{"formula": "potassium acid sulfate", "sg": "P4₁", "xc": "r2SCAN", "magnetic moment per atom [μ_B/atom]": 0.00}